First-principles data

Compound, Space group, System, Theory, PBEsol total energy minus that of the lower structure in the attempt's report [meV per atom]
rock-salt YTe, Fm-3m, compare: structure, PBEsol against the same structure, 38
BaNiSi, Pnma, compare: structure, PBEsol against the same structure, 8